{"compound": "(1 0 0) CoYC2 surface", "space_group": "Amm2", "system": "terminated by a half layer of Y over CoC2", "method": "r2SCAN", "surface energy [J/m2]": 1.98}